Simulation summary

1. Mg₂Sc₃GaO₈ [R3̄m]: HSE06 (remark: doubtful: it includes the strain energy of another functional's geometry) ΔE_f -3.15 eV per atom